Calculated properties

Co$_{3}$PtZr$_{2}$ in R$\bar{3}$m, No. 166 by r²SCAN => average volume of zirconium atoms by Bader partitioning 13.9 Å^3, average volume of cobalt atoms by Bader partitioning 13.6 Å^3, average volume of platinum atoms by Bader partitioning 21.8 Å^3
Sr2CaAg6 in P6/mmm by r²SCAN => real part of the dielectric function at 633 nm -10, ε″(633 nm) 12